Calculated properties

Task: estimate the hybrid DFT (HSE06) result for the point defect Ru_i in alpha-Al2O3 (charge +3, spin 1/2, about C1 symmetry, nucleus: O with 3 Al at 1.86 to 2.08 Å and 1 Ru at 1.93 Å, 1.93 Å from the atom with the most spin).
Answer: isotropic ¹⁷O hyperfine coupling a -1.53 MHz, axial ¹⁷O hyperfine coupling b (A∥ = a + 2b) -7.50 MHz, quadrupole coupling eQVzz/h of ¹⁷O 4.24 MHz, field-gradient asymmetry η 0.65, net spin on the atom (in its Voronoi cell) 0.039 electrons and net p spin on the atom (in its PAW sphere) 0.023 electrons

Q: What does HSE06 on r²SCAN geometries give for a Ga atom (bonded to 5 O; to 4 O without the defect; 3.69 Å from the defect) at interstitial H (charge -1; as a hydroxyl; nearest metals Zn at 2.3 Å, In at 2.5 Å, Zn at 2.6 Å, In at 2.8 Å and In at 2.8 Å) in a-InGaZnO (In:Ga:Zn = 2:1:3) (remark: such values missed their lab check; a learned potential made the glass; it may ionize in a larger cell; metals trap two of the electrons, and in HSE06 such forms are almost never as stable as charge +1)?
A: The quadrupole coupling C_Q of ⁷¹Ga is 14.2 MHz.

Q: What does r²SCAN with HSE06 band edges give for Sn on As's site in InAl3As4 (P-43m) (an ordered alloy) (remark: this method missed its lab check)?
A: The highest stable charge is 1 e and the lowest stable charge is -1 e.

Task: estimate the optB88-vdW//rev-vdW-DF2 result for CO adsorbed on Si-terminated IrSi(011) (axes b < a < c) precovered with 2.5 Cl per nm² (1.57 nm² cell) (remark: the same calculation in rev-vdW-DF2 missed its lab check on clean surfaces).
Answer: adsorption energy (negative if bound) -1.46 eV and change in adsorption energy from the clean surface (positive if weaker) -0.02 eV

Task: estimate the LAK on r²SCAN geometries result for an O atom (bonded to 2 In and 1 Ga; 3.16 Å from the defect) at an O vacancy (charge +2; the missing O was bonded to 1 In, 1 Ga and 1 Zn; nearest metals Ga at 1.9 Å, Zn at 2.0 Å, In at 2.6 Å, Ga at 3.3 Å and Ga at 3.3 Å) in a-InGaZnO (In:Ga:Zn = 2:1:2) (remark: such values missed their lab check; a learned potential made the glass; includes a lasting rearrangement of the glass).
Answer: quadrupole coupling C_Q of ¹⁷O 4.71 MHz

Task: estimate the finite-field PBEsol result for those unreacted O-H bonds that were held in place (5 per cell) around the step O-HfBr3* + H2S → O-HfBr2(SH)* + HBr (earlier: HfBr4 binds at O-H and loses Br as HBr) on α-cristobalite SiO2(101) slab bearing 4.9 single silanols (≡Si-OH) per square nanometer of surface (A_cell = 1.6 nm²) (remark: not checked against measurements; each bond is taken as a local mode).
Answer: summed infrared intensity of their stretches (before the step, field normal to the surface) 198 km/mol

Task: estimate the LAK on r²SCAN geometries result for a Ga atom (bonded to 4 O; to 5 O without the defect; 2.21 Å from the defect) at an O vacancy (charge 0; the missing O was bonded to 3 Ga; nearest metals Ga at 1.5 Å, Ga at 1.6 Å, Ga at 2.2 Å, Ga at 3.1 Å and Zn at 3.5 Å) in amorphous Ga-Zn-O with Ga:Zn = 5:1 (remark: such values missed their lab check; a learned potential made the glass).
Answer: quadrupole coupling C_Q of ⁷¹Ga -25.0 MHz

Q: What does DD-PBE0 on HSE06 geometries give for the (F_i + v_Ge) complex in Ge (at the measured lattice, charge -1, spin 1, about Cs symmetry, nucleus: Ge with 4 Ge at 2.45 to 2.50 Å, 2.5 Å from the atom with the most spin, mean of 2 alike) (remark: the ground state is unsure; probably depends on the cell's size)?
A: The net spin on the atom (in its Voronoi cell) is 0.040 electrons.

Task: estimate the r²SCAN+rVV10 result for the reaction 1/2 Cl2(g) → Cl(surface) on Cl-covered Ir(100) at a coverage of 3.4 Cl atoms/nm², starting from the clean surface (A = 1.18 nm² per surface cell) (remark: this method missed its lab check).
Answer: mean reaction energy (from zero up to this coverage) -2.34 eV and mean reaction energy (from 0.9 per nm² up to this coverage) -2.34 eV

Task: estimate the r²SCAN ΔSCF on r²SCAN+rVV10 geometries result for a surface Ta atom (bonded to 3 N, and to C of the adsorbate; level with the adsorbate-free surface's top heavy atom) beside reacted HCOOH (split into CH2O (on Ta) and O (on Ta)) on bare θ-TaN(0001), ending in Ta (adsorption density 1.12 nm⁻²) (remark: its lab check passed, but had no case like this; the surface is metastable, as it has a lower form; other products may be lower).
Answer: core-level Ta 4f7/2 binding-energy shift (relative to the substrate's own line) -1.06 eV, initial-state part of the Ta 4f7/2 shift (relative to the substrate's own line) -0.67 eV and final-state (screening) part of the Ta 4f7/2 shift (relative to the substrate's own line) -0.39 eV

Task: estimate the B3LYP-D4/C-PCM result for the aqueous-phase germanium–silicon bond oxidation of GeH(OH)2-SiH3 (a model cluster for SiGe) with H2O2 as the oxidant and F⁻ present (1 mol dm⁻³ preassociated etchant, 3 further water molecules treated explicitly, oxidation in more than one elementary step) (remark: this method missed its lab check; ωB97M-V's barriers for Ge and SiGe are far above those from measured etch rates).
Answer: Gibbs energy rise at 25 °C (between the two points that set ωB97M-V's barrier) 54.0 kJ/mol

Task: estimate the HSE06 ΔSCF on r²SCAN geometries result for the (v_N + Mg_B) complex in h-BN (at the measured lattice, charge 0, atom: B with 2 N at 1.42 to 1.46 Å, 1.4 Å from the defect) (remark: such values missed their lab check, which had only other elements).
Answer: core-level B 1s binding-energy shift (relative to the perfect crystal) 0.11 eV

Q: What does hybrid DFT (HSE06) give for B_C + H near the 4H-SiC/SiO2 interface (polar faces) (d = 1.3 Å into 4H-SiC, interface 1: SiO2/Si-face 4H-SiC(0001)) (remark: one site in one model; its depth differs with its charge)?
A: The net spin moment (charge state 0) is 0.00 μB.

Task: estimate the CCSD(T)//ωB97X-D3(BJ) result for the gas-phase dissociative electron attachment e⁻ + NiCl2(SMe2) → NiCl(SMe2) + Cl⁻ (remark: not checked against measurements).
Answer: thermochemical threshold energy at 0 K -0.46 eV

Task: estimate the PBEsol ΔSCF on r²SCAN+rVV10 geometries result for an N atom (bonded to 2 C and Hf; one of 2 alike) of intact adsorbed HfCp(NMe2)3 on hydroxylated anatase TiO2(001) surface (4.7 terminal OH/nm²) (adsorption density 0.78 nm⁻²) (remark: not checked against measurements; the real surface's full reconstruction is left out; at best metastable, as a reacted form is lower).
Answer: core-level N 1s binding-energy shift (relative to N bonded to 2 C and Hf in gaseous HfCp(NMe2)3, a mean over 3 such atoms) 0.02 eV

Q: What does LDA + Kubo-Greenwood on PBEsol geometries give for Y lattice sites left vacant at random in YAl (Cmcm) (mean over directions with stationary atoms, defect-to-lattice-site ratio 6.2:100, or 12% of the yttrium positions) (remark: even the perfect host changes shape in PBEsol, so it may not keep this structure; the lattice partly rebuilt itself on relaxing; a cell changed shape, which a film might not allow)?
A: The residual resistivity is 162 μΩ cm and the residual resistivity per defect concentration is 26 μΩ cm per % of sites.

Task: estimate the r²SCAN on HSE06 geometries result for the (Si_N + Si_N) complex in β-Si3N4 (charge +1, spin 1/2, on the N site with 3 Si at a mean 1.73 Å and the N site with 3 Si at a mean 1.73 Å, about C3 symmetry, nucleus: N with 3 Si at 1.71 to 1.72 Å, 3.14 Å from the atom with the most spin, mean of 3 alike) (remark: this charge is never the stable one; in a test radical the isotropic part was over 25% off the all-electron value).
Answer: isotropic ¹⁴N hyperfine coupling a -1.06 MHz and axial ¹⁴N hyperfine coupling b (A∥ = a + 2b) 0.27 MHz

Q: What does ωB97M-V/SMD//B3LYP-D4 give for Si–O scission in Si(OH)3-OH by H3PO4(aq) (extra explicit waters: 6, etchant: 1 M, mechanism: associative) (remark: this method missed its lab check; the change with temperature is unreliable)?
A: The Gibbs energy barrier at 80 °C (largest rise from the reactants or any minimum reached first) is 78.6 kJ/mol, the log10 of the Eyring rate per bond in s⁻¹ (80 °C, 1 mol/L of etchant) is 1.2, the Gibbs energy barrier at 160 °C (largest rise from the reactants or any minimum reached first) is 96.8 kJ/mol and the log10 of the Eyring rate per bond in s⁻¹ (160 °C, 1 mol/L of etchant) is 1.3.

Q: What does r²SCAN+rVV10//rev-vdW-DF2 give for the reaction Ru(C2H5)Cp(CO)2* → RuCp(CO)2* + C2H5* on Ru(0001) precovered with 5.0 C2H5 per nm² (lateral cell area: 1.59 nm²) (remark: the same calculation in rev-vdW-DF2 missed its lab check on clean surfaces' barriers; the layer rearranges into a higher form than its reference, and a lower one may exist; the search may have missed a lower arrangement of the layer; it binds differently on the clean surface)?
A: The energy of the transition state less that on the clean surface, both relative to the gas is 2.04 eV.

Q: What does LAK on r²SCAN geometries give for an O atom (bonded to 2 In and 2 Zn; 3.92 Å from the defect) at an O vacancy (charge +2; the missing O was bonded to 4 In; nearest metals In at 1.8 Å, In at 2.4 Å, In at 2.9 Å, In at 3.0 Å and Zn at 3.2 Å) in amorphous In-Zn-O with In:Zn = 5:1 (remark: such values missed their lab check; a learned potential made the glass)?
A: The quadrupole coupling C_Q of ¹⁷O is 2.55 MHz.

Task: estimate the r²SCAN+rVV10 result for Hf0.25Zr0.75O2:Sc (Pca2₁, 6.25% cation-site substitution, 1.56% of O sites vacant for charge balance) (no applied stress, Zr23Hf7Sc2O63 quasirandom supercell (one configuration), homogeneous reversal via polar-spacer layer interchange).
Answer: mean travel of the anions relative to the cations 0.539 Å and effective charge of an anion over its travel -1.96 e

Task: estimate the DFT (LDA) result for antipolar orthorhombic (Pbca) Hf0.5Zr0.5O2 with Ba on 6.25% of the cation sites and compensating vacancies on 3.12% of the O sites (clamped to the polar phase's (111) plane at +2% biaxial strain, in its own lowest orientation, one quasi-random Hf15Zr15Ba2O62 cell) (remark: not checked against measurements).
Answer: computed band gap (counting any defect levels) 3.80 eV

Task: estimate the r²SCAN+rVV10 result for a Cl atom (bonded to Cl) of intact adsorbed Cl2 on clean (-111)-oriented monoclinic HfO2 surface (adsorption density 0.76 nm⁻²) (remark: at best metastable, as a reacted form is lower).
Answer: bond length Cl-Cl 2.06 Å and height above the adsorbate-free surface's top heavy atom 2.1 Å

Q: What does PBEsol on HSE06 geometries give for the (v_Si + Ti_Hf) complex in zircon-type HfSiO4 (charge -3, spin 1/2, about Cs symmetry, nucleus: Si with 4 O at 1.62 to 1.63 Å, 3.72 Å from the atom with the most spin) (remark: the isotropic part lacks core polarization)?
A: The isotropic ²⁹Si hyperfine coupling a is -29.3 MHz and the axial ²⁹Si hyperfine coupling b (A∥ = a + 2b) is -3.32 MHz.

Q: What does BEEF-vdW on rev-vdW-DF2 geometries give for an ordered monolayer of the phosphonic acid C11H25O4P (R-PO(OH)2 → RPO3H* + ½ H2, R = 11-hydroxyundecyl) on adsorbate-free Ag(111) surface (3.97 molecules/nm², 2 per cell) (remark: not checked against measurements)?
A: The reaction energy per molecule (from the uncoated surface and the gas, negative if favourable) is -1.48 eV and the work function of the uncoated surface is 4.67 eV.

Q: What does hybrid DFT (HSE06) give for a Si vacancy with added H near the interface of Si3N4 on Si(001) (1.2 Å into the Si from interface 1) (remark: one site in one model; includes a wider rearrangement of the stack; its rebonding leaves an atom further out short of a bond; not checked against measurements)?
A: The binding energy (positive if bound) relative to interstitial H 8.5 Å into the Si (Fermi level at the VBM of Si) is 1.94 eV.

Task: estimate the LAK on r²SCAN geometries result for an O atom (bonded to 1 Ga and 3 Zn; 2.83 Å from the defect) at an O vacancy (charge +2; the missing O was bonded to 4 Zn; nearest metals Zn at 2.0 Å, Zn at 2.2 Å, Zn at 2.6 Å, Zn at 2.9 Å and Zn at 3.3 Å) in amorphous Ga-Zn-O with Ga:Zn = 1:5 (remark: such values missed their lab check; a learned potential made the glass).
Answer: quadrupole coupling C_Q of ¹⁷O -1.99 MHz

Q: What does ωB97M-V//ωB97X-D3(BJ) give for gaseous Sn(allyl)Cl3 (name: (allyl)trichlorotin)?
A: The change in the cation's energy on relaxing from the neutral's geometry is -0.62 eV.

Q: What does r²SCAN on HSE06 geometries give for the (P_C + Mg_Si) complex in 4H-SiC (4H polytype, charge +2, spin 3/2, on the quasi-cubic site of C and the quasi-cubic site of Si, about C3v symmetry, nucleus: C with 3 Si at 1.85 to 1.89 Å and 1 Mg at 2.09 Å, with the most spin, mean of 3 alike)?
A: The net spin on the atom (in its Voronoi cell) is 0.521 electrons.

Q: What does DFT (r2SCAN) give for Se on Zn's site in zinc-blende ZnSe (F-43m) (net spin 0 μB at charge 0 and 1 μB at charge -1) (remark: a lower electronic state was found; one vibration describes it poorly; from an extrapolated curve; such values missed their lab check)?
A: The Huang Rhys factor (charge -1, from the geometry of charge 0) is 95.

Q: What does rev-vdW-DF2//r²SCAN+rVV10 give for the reaction CoH* + Cl* + H2(g) → CoH2* + HCl(g) at the added Co atom (originally bonded to 4 Cl) on CoCl2(10-14) with one added CoCl2 unit (1.49 nm² cell) (remark: not checked against measurements; a state may be metastable; another spin state is close in energy; its electronic state is in doubt)?
A: The reaction energy of the ligand's uptake is 0.16 eV.

Q: What does ωB97M-V/SMD//B3LYP-D4 give for the second transition state for W–O bond cleavage in WO2(OH)-OWO2OH (WO3 cluster model) by HF in aqueous solution (6 further explicit waters, etchant at 1 mol/L, a path on which the metal first binds the new group; at this point: H transfer)?
A: The W-O Wiberg bond order (bond to the leaving group) is 0.36, the intrinsic atomic orbital charge on the central W is 2.11 e and the intrinsic atomic orbital charge on the leaving O is -0.88 e.